DFT results

Ta [Im-3m], Y substituting for Ta, 1 in 32 by PBEsol => substitution energy 1.82 eV
Zn4RuHf5 [P4/mmm], Nb_Hf (site 1 of 3), 1 out of 20 by WC (remark: doubtful: it includes the strain energy of another functional's geometry) => substitution energy 0.61 eV
Ni2Y2O7 [Fd-3m], N_O (next to 2 Ni), 1 out of 28 by r²SCAN+rVV10 => substitution energy 3.85 eV
Al16Ni7Ti6 [Fm-3m], Fe_Ni (site 1 of 2), 1 out of 7 by LDA (remark: doubtful: it includes the strain energy of another functional's geometry) => substitution energy 0.53 eV
t-zirconium oxide, Pd_Zr, 1 out of 16 by OFR2 (remark: doubtful: it includes the strain energy of another functional's geometry) => substitution energy 10.30 eV
α-cristobalite GeO2 [P41212], In substituting for Ge, 1 in 8 by LDA (remark: doubtful: it includes the strain energy of another functional's geometry) => substitution energy 3.64 eV
Sc5Si3 [P63/mcm], Cu_Si, 1 out of 12 by PET-OMat-S (machine-learned potential) => substitution energy 1.88 eV
Pt2Ge [I4/mmm], Bi substituting for Ge, 1 in 8 by SCAN+rVV10 (remark: doubtful: it includes the strain energy of another functional's geometry) => substitution energy 2.37 eV
chalcopyrite magnesium silicon arsenide [I-42d], Pt_Si, 1 out of 16 by PBEsol => substitution energy 1.70 eV
PtLaGe3 [I4mm], Hf_La, 1 out of 5 by HSE06 => substitution energy 3.56 eV
Ga4PdSc [P21/m], Pb_Ga (10-fold site), 1 out of 16 by r²SCAN+SOC (remark: doubtful: it includes the strain energy of another functional's geometry) => substitution energy 0.91 eV
Sn2La6NO [Fm-3m], C_O, 1 out of 4 by PBEsol => substitution energy 5.83 eV